{"formula": "BiSeCl", "sg": "Pnma", "case": "+3.38% shear strain between [010] and [001]", "xc": "LDA", "computed direct band gap [eV]": 1.546}
{"formula": "pseudobrookite-type magnesium dititanate", "case": "+2% biaxial strain in the (001) plane", "lab value": "unstrained MgTi2O5 (Cmcm): band gap 3.6 eV (298 K)", "xc": "PBE", "computed direct band gap [eV]": 2.662}
{"formula": "O6 Pb2 Sc1 Ta1", "sg": "Amm2", "case": "-1% biaxial strain in the (001) plane", "xc": "PBE", "computed direct band gap [eV]": 2.934}
{"formula": "O6 Pb1 Sr2 Zr1", "sg": "Fm-3m", "case": "at 5 GPa", "xc": "LDA", "computed direct band gap [eV]": 3.046}
{"formula": "Cl6 Li1 Pb2 Rb1", "sg": "P4/mmm", "case": "at 3 GPa", "xc": "PBEsol", "computed direct band gap [eV]": 1.986}
{"formula": "Ge5HfN8", "sg": "Pm", "xc": "HSE06@PBE", "computed direct band gap [eV]": 2.892}
{"formula": "Al2 As6 Ga3 In1", "sg": "P3m1", "xc": "HSE06@PBE", "computed direct band gap [eV]": 0.982}
{"formula": "In8P3As5", "sg": "Pm", "case": "Pm order with 50% unlike pairs", "xc": "HSE06", "computed direct band gap [eV]": 0.750}